First-principles data

ScTi2N (#65) was studied in r2SCAN meta-GGA, where its energy of formation equals -1.02 eV/atom.